Within PBEsol, gadolinium-doped AlN, hexagonal BN-like polymorph with planarity enforced, 8.33% cation-site doping (fully relaxed, single Al₄₄Gd₄N₄₈ SQS) (remark: not checked against measurements) is found to have a lattice constant a of 3.364 Å and a lattice constant c of 4.260 Å.
Hf on the Sc site (Hf_{Sc}) in ordered Sc₀.₁₂₅Al₀.₈₇₅N in Cm, No. 8 (ordered alloy, under the most favorable growth conditions for the defect, Δμ_Hf = -3.52 eV and Δμ_Sc = -3.33 eV relative to the elemental phases) was studied in r²SCAN with HSE06 band edges + a polaron self-interaction correction (remark: the host itself is unstable; the chemical potentials are unsure; not checked against measurements), where its formation energy with Fermi level at valence band top (charge 0) equals 2.44 eV.
Within HSE06 on r²SCAN geometries, an O atom (bonded to 3 In and 1 Zn at 1.94 to 2.31 Å) in amorphous In-Ga-Zn oxide (In:Ga:Zn = 5:1:3) (defect-free, quenched sample 1) (remark: such values missed their lab check; a learned potential made the glass) is found to have a quadrupole coupling C_Q of ¹⁷O of 3.07 MHz.
the gas-phase bond fission of CH₂BrI yielding CH₂I + Br was studied in ωB97M-V//ωB97X-D3(BJ) (remark: not checked against measurements), where its bond dissociation energy at 0 K equals 2.69 eV.
MgCp2 adsorbed on bare Pt(111) (coverage 0.94 × 10¹⁴ cm⁻², molecular state) was studied in rev-vdW-DF2 (remark: the same calculation in r2SCAN+rVV10 missed its lab check; partly dissociated, with a bond stretched by over 18%), where its adsorption energy (negative if bound) equals -2.24 eV.
Within rev-vdW-DF2//r²SCAN+rVV10, an inhibitor layer of acetic acid (bound by AcOH + OH* → C2H3O2* + H2O) on native-oxide model for ruthenium consisting of a disordered RuO₂ layer on Ru(0001) with 3.8 OH per square nanometre (1.57 nm² of surface per supercell) (remark: r2SCAN+rVV10 missed its lab check on layers' densities and losses; its electronic state is in doubt; one patch of a glass that a learned potential made; sensitive to the site) is found to have a reaction energy per added molecule (from 0 to 0.6 per nm²) of -1.00 eV, a reaction energy per added molecule (from 0.6 to 1.3 per nm²) of -0.45 eV, a reaction energy per added molecule (from 1.3 to 1.9 per nm²) of -0.21 eV, a reaction energy per added molecule (from 1.9 to 2.5 per nm²) of -0.40 eV, a reaction energy per added molecule (from 2.5 to 3.2 per nm²) of -0.14 eV and a reaction energy per added molecule (from 3.2 to 3.8 per nm²) of -0.02 eV.
A Br atom (in Br3Hf; bonded to Hf, and to Hf of the surface; Br-Hf 2.75 Å, Br-surface Hf 2.88 Å) of the adsorbed product of the step O-H* + HfBr4 → O-HfBr3* + HBr on hydroxylated monoclinic HfO₂(1̄11) surface (2.3 terminal OH/nm², 2.3 bridging OH/nm²) (surface coverage 0.76 nm⁻²) was studied in r²SCAN on r²SCAN+rVV10 geometries (remark: the product may have lower forms), where its Bader charge of Br (ground state) equals -0.66 e, its Bader charge of Br (with the core hole, counting its charge) equals 0.06 e and its adsorbate's gain of Bader electrons with the core hole (which overstates the charge transfer) equals 0.22.
Within rev-vdW-DF2//r²SCAN+rVV10, NO adsorbed on hydroxylated α-Al₂O₃(0001) with 15.3 × 10¹⁴ bridging OH per cm² (coverage 0.73 × 10¹⁴ cm⁻², molecular state) (remark: not checked against measurements) is found to have an adsorption energy (negative if bound) of -0.29 eV.
the homogeneous gas reaction WO₂Cl₂ + N₂H₄ → WO(NH₂NH)(OH)Cl₂ (addition route) was studied in ωB97X-D3(BJ), where its activation entropy at 298 K and 1 bar (from separated reactants, singlet path) equals -180.4 J/(mol K) and its zero-point contribution to the activation enthalpy (from separated reactants, singlet path) equals -4.0 kJ/mol.
solid Cu(C7H10)(tfac) (C7H10 has SMILES C=C(C)C#CCC) (molecular crystal, sp. gr. P1̄, Z(primitive) = 2) was studied in r²SCAN+rVV10//rev-vdW-DF2 (remark: the same calculation in rev-vdW-DF2 missed its lab check on differences between like compounds; melting and decomposition are ignored), where its log10 of the vapor pressure in Pa (25 °C) equals -4.2, its log10 of the vapor pressure in Pa (50 °C) equals -2.4, its log10 of the vapor pressure in Pa (100 °C) equals 0.3, its log10 of the vapor pressure in Pa (150 °C) equals 2.4 and its sublimation temperature at a vapor pressure of 1 Torr equals 417 K.
The reaction CH3* + H* → CH4(g) (recombinative desorption) at two bonded surface atoms (Ga-CH3 and As-H) on Al₀.₅Ga₀.₅As (110) surface, otherwise clean (slab model with a 1.36 nm² lateral cell) was studied in r²SCAN+rVV10 (remark: one random arrangement of the alloy), where its C-H distance at the transition state (a bond that the reaction forms) equals 1.58 Å, its Ga-C distance at the transition state (a bond that the reaction breaks) equals 2.13 Å, its As-H distance at the transition state (a bond that the reaction breaks) equals 1.82 Å and its lower bound on the transition state's imaginary frequency equals 1128 cm-1.
near-interface oxygen vacancy in a-Al₂O₃/a-InGaZnO₄ (at a depth of 5.1 Å in amorphous Al₂O₃ from interface 2, 3-fold coordinated by Al) was studied in HSE06 (remark: one site in one model; one charge is only metastable; includes a wider rearrangement of the stack; not converged with the cell's size; a lower structure may be missing; this method missed its lab check; includes rebonding), where its mass-weighted displacement ΔQ between the charge states (+2/0) equals 18.8 amu^½ Å.
Within PBE0-D3(BJ)//ωB97X-D3(BJ), the gas-phase protolysis Rh(C2H4)2Cp + HCl → Rh(C2H4)2Cl + CpH (remark: the same calculation in ωB97M-V missed its lab check on transition metals' reaction enthalpies) is found to have a reaction enthalpy at 298 K of 87.2 kJ/mol.
Within r²SCAN+rVV10, the reaction O-SiMe3* + GaMe3 → O-GaMe2* + SiMe4 (inhibitor's displacement; following O-H* + SiMe3(NMe2) → O-SiMe3* + HNMe2; the grafted Si is bonded to one O of the surface) on α-cristobalite SiO₂(101) surface with a single-silanol density of 4.9 nm⁻² (slab model with a 1.63 nm² lateral cell) is found to have a Bader charge of the reacting O atom at the transition state of -1.59 e, a Bader charge of the reacting Si atom at the transition state of 2.84 e, a Bader charge of the reacting Ga atom at the transition state of 1.45 e and a Bader charge of the reacting C atom at the transition state of -0.58 e.
Within ωB97M-V//ωB97X-D3(BJ), gaseous InPhCl2 (name: dichloro(phenyl)indium) is found to have a C 2p share of the orbital emptied by vertical ionization of 98 % and a root-mean-square radius of the orbital emptied by vertical ionization of 1.8 Å.
Si on Ta's site in amorphous Ta4N5 (mean over sites) was studied in r2SCAN (remark: not checked against measurements; a learned potential made the glass; sites were chosen for an easy hop of the host's atom), where its barrier to hop into a neighbouring Ta vacancy equals 0.58 eV.
Within HSE06 (partly with r²SCAN force constants) + T-matrix and Boltzmann transport, Se on the N site (Se_{N}) in AlN (net charge +1 per defect, number density 1 x 10^20/cm^3, scattering by free charge carriers excluded) (remark: the same calculation in r2SCAN missed its lab check on dopants that give free carriers; the defect's scattering is probably a little low) is found to have a mean phonon-defect scattering rate (2 THz) of 1.4 ns⁻¹, a mean phonon-defect scattering rate (3 THz) of 22 ns⁻¹, a mean phonon-defect scattering rate (4 THz) of 330 ns⁻¹, a mean phonon-defect scattering rate (6 THz) of 98 ns⁻¹, a mean phonon-defect scattering rate (8 THz) of 120 ns⁻¹ and a mean phonon-defect scattering rate (12 THz) of 140 ns⁻¹.
rocksalt-structured AlN with 8.33% of its cation sites taken by Ca and 8.33% by Si (fully relaxed, single Al₄₀Ca₄Si₄N₄₈ SQS) was studied in r²SCAN+rVV10 (remark: the same calculation in HSE06 missed its lab check), where its computed band gap (counting any defect levels) equals 4.36 eV.
the potassium–nickel neutral-atom pair in isolation (lowest state found, impact parameter b = 0, vs. Ecm) was studied in scalar-relativistic Hartree-Fock (remark: not checked against measurements), where its distance of closest approach (at 3000 eV) equals 0.335 Å.
A Ga atom (bonded to 4 O; 3.85 Å from the defect) at an O vacancy (charge 0; the missing O was bonded to 2 Ga and 1 Zn; nearest metals Ga at 1.5 Å, Ga at 1.8 Å, Zn at 2.7 Å, Ga at 3.4 Å and Zn at 3.5 Å) in amorphous InGaZnO_x (In/Ga/Zn molar ratio 1/3/2) was studied in HSE06 on r²SCAN geometries (remark: such values missed their lab check; a learned potential made the glass), where its quadrupole coupling C_Q of ⁷¹Ga equals -18.4 MHz.
Within LAK on r²SCAN geometries, a Ga atom (bonded to 4 O; 3.09 Å from the defect) at an O vacancy holding two H (charge 0; as two H on metals; the missing O was bonded to 3 In and 1 Ga; nearest metals Ga at 1.9 Å, In at 2.3 Å, In at 2.4 Å, In at 2.8 Å and In at 3.6 Å) in amorphous InGaZnO4 of low density (5.53 g/cm³) (remark: such values missed their lab check; a learned potential made the glass; includes a lasting rearrangement of the glass) is found to have a quadrupole coupling C_Q of ⁷¹Ga of 25.0 MHz.
the gas-phase DI channel e⁻ + AlFI₂ → 2e⁻ + AlFI⁺ + I was studied in PBE0-D3(BJ)//ωB97X-D3(BJ) (remark: not checked against measurements), where its thermochemical threshold energy at 0 K equals 11.21 eV.
gaseous P(SiH3)3⁻ (doublet, anion of: tris(silyl)phosphine) was studied in ωB97X-D3(BJ) (remark: the ion is at best metastable), where its shortest P-Si distance (center to ligand) equals 2.196 Å, its longest P-Si distance (center to ligand) equals 2.647 Å, its smallest Si-P-Si angle equals 85 degrees and its largest Si-P-Si angle equals 94 degrees.
the rupture of the Si–N linkage of Si(OH)₃–NH₂ (a molecular model of silicon nitride) on reaction with the F⁻ ion in water (1 M etchant, 3 more waters treated explicitly, associative channel) was studied in ωB97M-V/SMD//B3LYP-D4 (remark: this method missed its lab check; ωB97M-V's Si-N barriers are far below those from measured etch rates), where its gas-phase electronic part of the Gibbs energy barrier at 25 °C equals -101.5 kJ/mol, its continuum solvation part of the Gibbs energy barrier at 25 °C equals 70.8 kJ/mol, its zero-point part of the Gibbs energy barrier at 25 °C equals 13.8 kJ/mol, its thermal enthalpy part of the Gibbs energy barrier at 25 °C equals -9.3 kJ/mol and its entropic (-TΔS) part of the Gibbs energy barrier at 25 °C equals 72.1 kJ/mol.
Within r²SCAN+rVV10, SiMe3(OH) adsorbed on Si(100)-(2×1), with one H on each dimer atom (coverage 0.85 × 10¹⁴ cm⁻², molecular state) is found to have a shortest nonbonded distance from adsorbate H to surface H of 2.04 Å and a largest change in Si-O bond length on adsorption of 0.010 Å.
Within optB88-vdW//r²SCAN+rVV10, the reaction Hf(MeCp)2Me(OMe) → Hf(MeCp)2(OMe)* + Me* (Hf(MeCp)2Me(OMe) = methoxo(methyl)bis(methylcyclopentadienyl)hafnium) at a full inhibitor layer of acetic acid (bound by AcOH → C2H3O2* + ½ H2; 6.7 per nm²), less one molecule per cell, on bare Cu(111) (1.48 nm² cell) (remark: not checked against measurements; a product has no bond to the surface, and might desorb; the inhibitors move aside, over an unknown barrier) is found to have a reaction energy (from the separated reactants to the adsorbed products) of 0.40 eV.
Within r2SCAN, oxygen vacancy (V_O) in the vicinity of the Al₂O₃/GaN(0001) interface (3.8 Å into amorphous Al₂O₃ from interface 2 (N face, (0001̄), of GaN), site bonded to 4 Al, EF at the GaN VBM, relative to O₂ molecules) (remark: one site in one model; not checked against measurements) is found to have a formation energy (charge +1) of 4.31 eV and a formation energy (charge 0) of 6.91 eV.
Within r²SCAN+rVV10, single Pd atom on freestanding graphene containing a V6 pore (one missing hexagon) (remark: this method missed its lab check) is found to have a binding energy (at its deepest site, against the free atom, positive if bound) of 6.41 eV, an energy relative to bulk Pd (at its deepest site) of -1.97 eV and an energy relative to an adatom on the pristine sheet (at its deepest site) of -4.89 eV.
Within r²SCAN+rVV10, the reaction Si-O + H2 → Si-H + H-O of one molecule with one Si-O bond in amorphous SiOCN (hydrogen content 11 at.%, cell composition Si₄₀O₄₀N₁₈C₁₀H₁₄) (one 1.67 Å bond screened for a low transition-state energy, first shell of attacked Si: 3 O and 1 C, of leaving O: 2 Si at 158° from the bond, results at the product geometry) (remark: the glass is a bond-switching model) is found to have a distance from the attacked Si to the leaving O of 2.73 Å, a distance from the attacked Si to the molecule's attacking H of 1.47 Å, a distance from the molecule's attacking H to the transferred H of 2.14 Å and a distance from the leaving O to the transferred H of 0.97 Å.
An O atom (of a hydroxyl; neighbours Ga at 1.91 Å (which has 5 O), Ga at 2.03 Å (5 O), In at 2.63 Å (7 O); H at 0.985 Å; 0.99 Å from the defect) at interstitial H (charge -1; as a hydroxyl; nearest metals Ga at 2.5 Å, Ga at 2.5 Å, Ga at 2.5 Å, In at 2.5 Å and Ga at 3.1 Å) in amorphous In-Ga oxide (In:Ga = 1:1) was studied in r2SCAN (remark: not checked against measurements; a learned potential made the glass; metals trap two of the electrons, and in HSE06 such forms are almost never as stable as charge +1; includes a lasting rearrangement of the glass; without the cell's charged background, about 0.2 eV higher per unit of positive charge; with the core hole its sign may differ), where its initial-state O 1s binding-energy shift (relative to its element's mean in the defect-free film) equals 0.43 eV and its initial-state O 1s binding-energy shift (relative to the same atom without the defect) equals 0.26 eV.
Si–Ge bond cleavage in SiF₃-GeH₃ (a cluster model of SiGe) by HF in aqueous solution (1 M etchant, 3 more waters treated explicitly, associative channel) was studied in LC-ωPBE-D3(BJ)/SMD//B3LYP-D4 (remark: this method missed its lab check; a lower path may exist; ωB97M-V's barriers for Ge and SiGe are far above those from measured etch rates), where its Gibbs energy barrier at 25 °C (largest rise from the reactants or any minimum reached first) equals 108.8 kJ/mol and its log10 of the Eyring rate per bond in s⁻¹ (25 °C, 1 mol/L of etchant) equals -6.3.
germanium-alloyed rutile TiO₂ containing 6 Ge in place of Ti per 8 formula units (one quasi-random cell, stress-free, space group Imm2, the ideal rutile cell's axes a ≤ b, single domain at 0 K and fixed strain) was studied in r²SCAN+rVV10 with PBEsol's Born charges and ε∞ (remark: this method missed its lab check; functionals disagree over twofold along one direction; undoped rutile TiO2 comes out much too soft), where its mean static permittivity equals 35.6, its static permittivity along a equals 44.7, its static permittivity along b equals 44.7 and its static permittivity along c equals 17.5.